DFT results

| Formula | System | Functional | Lowest Wiberg bond order from Hf to the ligand's phosphoryl O | Highest Wiberg bond order from Hf to the ligand's phosphoryl O | Wiberg bond order from Hf to hydroxide | Lowest Wiberg bond order from Hf to water | Highest Wiberg bond order from Hf to water |
|---|---|---|---|---|---|---|---|
| [Hf(HPO₄)(H₂PO₄)(OH)(H₂O)₃] species in an aqueous medium | pentagonal bipyramidal, singlet, ligand bound by 3 phosphoryl O, protonated at phosphoryl O ×3; ligand, in any protonation state: phosphate | ωB97M-V/SMD//B3LYP-D4 with no outer waters | 0.50 | 0.55 | 0.98 | 0.32 | 0.37 |